Relaxed structures from a DFT study of these cases:
- perovskite SrTiO3 with 4 Na for Sr and 4 Ta for Ti in 8 formula units; one quasi-random cell, stress-free
- perovskite NaTaO3; stress-free

They can include metastable forms, forms that only their symmetry keeps from distorting, and reference structures, such as a clean host or a free molecule. Many lattices were held, and may come from another functional. Learned potentials proposed many of the starting structures, and made any amorphous part.

A crystal, started in the perovskite structure (4 Na, 24 O, 4 Sr, 4 Ta and 4 Ti atoms), loosely relaxed in PBEsol with the lattice free:
40
Lattice="7.8377 0.0032 0.0092 0.0032 7.8477 0.0066 0.0092 0.0066 7.7595" pbc="T T T"
O 5.863 1.657 0.022
O 1.992 2.079 0.009
Na 3.857 3.813 0.007
O 2.201 5.647 0.01
O 5.625 6.2 0.023
O 5.972 3.921 1.639
O 0.019 5.963 1.657
O 2.074 7.814 1.811
O 0.042 1.838 1.881
Ti 1.91 1.997 1.925
Ti 5.779 2.025 1.939
Ta 2.01 5.858 1.947
O 3.959 2.006 2.039
Ta 5.874 5.878 1.957
O 1.848 3.899 2.104
O 3.948 5.771 2.309
O 5.859 7.82 2.267
Sr 0.018 0.112 3.867
Sr 3.811 0.09 3.881
O 1.931 1.752 3.893
O 5.995 2.201 3.889
Na 3.748 3.848 3.889
Na 0.111 3.857 3.867
O 6.243 5.628 3.904
O 1.717 6.058 3.897
O 3.941 5.812 5.517
O 5.862 7.842 5.53
O 3.923 1.984 5.745
O 1.853 3.897 5.684
Ta 5.856 2.008 5.829
Ti 1.973 2.1 5.784
Ta 5.856 5.879 5.828
Ti 1.987 5.961 5.832
O 0.011 1.861 5.897
O 2.025 7.783 5.973
O 7.84 5.95 6.14
O 5.934 3.93 6.188
Sr 0.095 0.102 7.756
Na 3.809 0.215 7.758
Sr 0.15 3.891 7.754

A crystal, started in the perovskite structure (4 Na, 24 O, 4 Sr, 4 Ta and 4 Ti atoms), loosely relaxed in PBEsol with the lattice free:
40
Lattice="7.8228 -0.0016 0.0108 -0.0016 7.8609 0.0077 0.0108 0.0077 7.7623" pbc="T T T"
Sr 0.109 0.096 0.041
Na 3.822 0.116 0.048
Sr 0.068 3.855 0.039
O 1.593 5.866 0.049
O 5.863 1.619 0.068
O 2.016 1.851 0.052
Na 3.817 3.85 0.054
O 6.23 6.031 0.058
O 5.811 3.864 1.715
O 3.926 5.993 1.664
O 0.047 1.966 1.904
Ti 1.943 1.966 1.943
O 2.071 3.876 1.906
Ti 5.783 1.981 1.974
Ta 1.998 5.835 2.001
Ta 5.864 5.843 2
O 3.957 1.797 2.085
O 1.863 7.798 2.051
O 0.003 5.716 2.302
O 5.989 7.771 2.265
Sr 3.861 0.03 3.922
Sr 0.094 0.115 3.913
O 1.933 1.915 3.94
O 5.975 2.098 3.936
Na 0.161 3.816 3.922
Na 3.775 3.79 3.905
O 5.478 5.604 3.937
O 2.273 5.826 3.936
O 7.79 5.687 5.579
O 5.998 7.795 5.624
O 3.92 1.748 5.795
Ti 2.005 2.07 5.844
O 1.802 7.76 5.817
Ta 5.846 1.961 5.88
Ta 5.884 5.836 5.859
Ti 2.04 5.937 5.9
O 0.016 1.996 5.966
O 2.062 3.877 5.954
O 5.737 3.876 6.203
O 3.91 6.031 6.17

A crystal, started in the perovskite structure (4 Na, 24 O, 4 Sr, 4 Ta and 4 Ti atoms), relaxed in PBEsol with the lattice free:
40
Lattice="7.8167 -0.0053 0.0066 -0.0053 7.8707 0.0113 0.0066 0.0114 7.7633" pbc="T T T"
Na 3.819 0.299 0.012
O 0.013 6.036 1.64
O 5.733 7.812 1.685
O 3.973 2.1 1.928
Ta 2.007 5.898 1.94
Ta 5.853 5.915 1.929
O 2.127 7.841 1.869
O 0.061 1.767 1.95
Ti 1.917 2.037 1.955
Ti 5.8 2.086 1.955
O 1.786 3.918 2.007
O 6.126 3.912 2.172
O 3.931 5.72 2.288
Sr 0.121 0.121 3.873
Sr 3.867 0.084 3.87
O 5.867 1.629 3.868
O 2.039 1.836 3.868
Na 3.738 3.878 3.9
Na 0.119 3.967 3.883
O 1.691 5.994 3.881
O 6.124 6.187 3.883
O 3.92 5.77 5.505
O 6.102 3.935 5.555
O 1.776 3.92 5.738
O 0.028 1.775 5.779
Ta 5.863 2.034 5.803
Ti 1.972 2.132 5.81
O 3.932 2.109 5.816
Ta 5.847 5.914 5.836
Ti 2.015 5.993 5.833
O 2.087 7.815 5.877
O 7.806 6.041 6.12
O 5.716 7.856 6.083
O 1.92 2.04 7.744
Sr 0.098 0.169 7.753
O 6.008 2.185 7.76
Na 3.799 3.839 7.768
Sr 0.087 3.963 7.754
O 5.63 5.525 7.765
O 2.191 5.746 7.754

A crystal, started in the perovskite structure (4 Na, 24 O, 4 Sr, 4 Ta and 4 Ti atoms), relaxed in r2SCAN+rVV10 with the lattice free:
40
Lattice="7.8074 -0.0042 0.0071 -0.0042 7.8588 0.0117 0.0071 0.0117 7.7567" pbc="T T T"
Na 3.817 0.341 0.011
Na 3.801 3.811 0.015
O 0.014 6.045 1.653
O 5.694 7.795 1.679
O 2.154 7.822 1.831
O 0.059 1.755 1.938
O 3.965 2.134 1.938
Ta 2.012 5.885 1.936
Ta 5.842 5.903 1.927
Ti 1.923 2.042 1.954
Ti 5.797 2.091 1.959
O 1.756 3.913 2.05
O 6.145 3.909 2.184
O 3.929 5.67 2.284
Sr 0.113 0.111 3.87
Sr 3.867 0.07 3.868
O 5.861 1.628 3.866
O 2.031 1.808 3.866
Na 3.717 3.865 3.896
Na 0.115 3.98 3.874
O 1.712 6.015 3.877
O 6.104 6.184 3.88
O 6.129 3.932 5.539
O 3.919 5.719 5.5
O 1.747 3.915 5.691
O 0.024 1.76 5.787
Ta 5.854 2.041 5.796
Ti 1.971 2.136 5.797
O 3.928 2.151 5.8
Ta 5.836 5.903 5.832
Ti 2.022 5.975 5.832
O 2.122 7.797 5.913
O 7.797 6.054 6.103
O 5.677 7.844 6.08
Sr 0.103 0.166 7.747
O 1.937 2.074 7.739
Sr 0.087 3.954 7.747
O 5.975 2.194 7.752
O 5.63 5.502 7.758
O 2.189 5.685 7.75

A crystal, started in the perovskite structure (4 Na, 24 O, 4 Sr, 4 Ta and 4 Ti atoms), relaxed in LDA with the lattice free:
40
Lattice="7.7363 -0.0044 0.0082 -0.0044 7.7852 0.0119 0.0082 0.0119 7.6912" pbc="T T T"
Na 3.78 0.329 0.01
O 0.015 5.997 1.609
O 5.641 7.735 1.648
O 2.134 7.762 1.823
O 0.05 1.726 1.938
Ti 1.921 2.015 1.928
O 3.923 2.111 1.91
Ti 5.763 2.058 1.941
Ta 1.993 5.829 1.917
Ta 5.791 5.846 1.911
O 1.728 3.875 2.029
O 6.103 3.871 2.177
O 3.892 5.627 2.305
Sr 0.123 0.121 3.832
Sr 3.828 0.062 3.836
O 5.797 1.586 3.831
O 2.027 1.792 3.836
Na 0.126 3.935 3.841
O 6.069 6.15 3.85
Na 3.673 3.823 3.864
O 1.667 5.961 3.85
O 3.877 5.672 5.43
O 6.097 3.898 5.481
O 0.031 1.725 5.723
Ta 5.804 2.017 5.748
Ti 1.949 2.105 5.742
O 1.717 3.887 5.653
O 3.887 2.143 5.767
Ta 5.781 5.848 5.784
Ti 1.99 5.92 5.779
O 2.105 7.741 5.859
O 7.733 6.008 6.085
O 5.617 7.776 6.055
Sr 0.099 0.181 7.684
O 1.897 2.049 7.677
O 5.952 2.181 7.693
Na 3.767 3.778 7.69
Sr 0.091 3.927 7.682
O 5.558 5.424 7.695
O 2.192 5.63 7.681
